First-principles data

compound, space group, theory, calculated Kane energy at the minimum direct band gap [eV]
RbScS2, R-3m, r²SCAN, 2.01